Calculations on one Cr atom on free-standing pristine graphene, at 6% biaxial tension (where it lands) with r2SCAN+rVV10 (remark: the spin state depends on the k-mesh) yield a Hirshfeld magnetic moment of Cr of 4.85 Bohr magnetons and a net spin magnetization of 4.97 Bohr magnetons.